Calculated properties

| Compound | Symmetry | System | Theory | Remark | Result |
|---|---|---|---|---|---|
| (001)-oriented intermetallic YCu$_4$ surface | I4/mmm | slab thickness = 8.9 Å | HISS | - | mean density of states in a window of roughly ±0.2 eV centred on E$_F$ 0.467 states/eV per atom |
| Ba$_2$FeNbO$_6$ (barium ferroniobate) | P4/mmm | - | PBEsol | not the ground state | mean density of states in a window of roughly ±0.4 eV centred on E$_F$ 0.233 states/eV per atom; near-E$_F$ spin polarization -35.42 %; maximum atom-resolved spin moment 3.202 μB |
| (110)-oriented intermetallic Zr$_2$TaRh surface | P4/mmm | slab thickness = 7.0 Å | vdW-DF3-opt2 | - | mean density of states in a window of roughly ±0.2 eV centred on E$_F$ 1.447 states/eV per atom |
| C15 Co$_2$Yb | - | point defect Co$_{Yb}^{×}$, Co-rich limit, 24-atom supercell | TM | doubtful: it includes the strain energy of another functional's geometry | E$_{form}$ 1.03 eV |
| (010)-oriented intermetallic TaNb$_2$W$_2$Mo surface | Amm2 | slab thickness = 9.0 Å | HSE06 | - | calculated E$_g$ 0.00 eV |
| CuNa$_5$O$_2$Te | P4/mmm | point defect Cu$_{i}^{×}$, 36-atom supercell | r²SCAN | - | maximum displacement of a host atom from its unrelaxed position 0.138 Å |
| BaPbUCoO6 | F-43m | - | r²SCAN | doubtful | mean density of states in a window of roughly ±0.4 eV centred on E$_F$ 0.516 states/eV per atom; near-E$_F$ spin polarization -64.78 % |
| VMo$_2$B$_2$ (vanadium molybdenum boride) | P4/mbm | - | PET-OMAD-S (machine-learned potential) | - | elastic modulus C$_{44}$ 195.0 GPa; Poisson's ratio from the Hill-averaged bulk and shear moduli 0.232; longitudinal sound speed in the polycrystalline material 7.906 km s⁻¹; transverse wave speed c$_T$ in a polycrystalline solid 4.671 km s⁻¹; elastic Debye temperature θ$_D$ 701.0 K |
| YAl$_3$O$_6$ (yttrium aluminum oxide) | - | slab model of the (100) surface, thickness t ≈ 10 Å (ordered-cell indices), Lu substitution at the outermost Al sites | HISS | - | VBM depth below vacuum 2.82 eV |
| (110)-oriented intermetallic Ta$_4$W$_3$Mo$_4$ surface | C2/m | slab thickness = 8.9 Å | HSE06 | - | calculated E$_g$ 0.00 eV |
| (10-10)-oriented intermetallic Au$_3$Cu$_3$Ga surface | P6$_3$/m | slab thickness = 12.5 Å | vdW-DF-cx | - | electron work function 4.59 eV |
| Fe3As | Pm-3n | neutral Fe-on-As antisite, 32-atom cell, Fe-rich | PBEsol | - | E$_{form}$ 0.57 eV |
| intermetallic Rh$_2$PtAl$_4$ | C2/m | - | r²SCAN | - | unit-cell parameter a 7.285 Å; b lattice parameter 4.194 Å; lattice constant c 7.200 Å; density ρ 8.164 g/cm^3; average nearest-neighbor distance 2.513 Å; avg. distance from Rh to its 11 NNs 2.663 Å |
| LaPTe | Pnma | (010) surface, 10.1 Å film | PBEsol | - | electron work function 3.96 eV |
| Al$_2$B$_2$PSb$_3$ | P1 | - | r²SCAN | - | mean atomic volume 21.4 A^3/atom |
| ilmenite-type ZnTiO3 | R-3 | Ir substituting for Ti, 1 in 8 | HSE06 | - | ΔE$_{sub}$ 8.28 eV |
| IrCoPtAl | P4mm | (110) surface, 7.8 Å film | r²SCAN | - | electron work function 4.87 eV |
| Zn$_5$Be$_2$S$_4$Se$_3$ | R3m | point defect Zn$_{i}^{×}$, 56-atom cell, chemical potentials of the pure elements | PBEsol | - | E$_{form}$ 3.55 eV |
| Sr$_2$SnO$_4$ (distrontium stannate) | Cmce | point defect Ti$_{Sn}$, 1 out of 4 | vdW-DF2 | doubtful: it includes the strain energy of another functional's geometry | ΔE$_{sub}$ -5.35 eV |
| Ba4SrSn3O12 | Im-3m | - | r²SCAN | - | mean density of states in a window of roughly ±0.4 eV centred on E$_F$ 0.775 states/eV per atom |
| IrIn$_2$BiO$_8$ (iridium indium bismuth oxide) | Cmmm | (010) facet, slab thickness = 10.4 Å | HSE06 | not the ground state | total magnetic moment per atom 0.17 Bohr magnetons per atom |
| Nb$_3$TaAs$_2$P$_2$ | C2 | - | HSE06 | - | mean density of states in a window of roughly ±0.4 eV centred on E$_F$ 0.160 states/eV per atom |
| SnCu$_2$S$_2$Se | Cmc2$_1$ | - | LDA | doubtful: it includes the strain energy of another functional's geometry | formation energy -0.36 eV/atom |
| MgMnHfSe$_4$ (magnesium manganese hafnium selenide) | Imma | - | HSE06 | - | maximum atom-resolved spin moment 4.515 μB |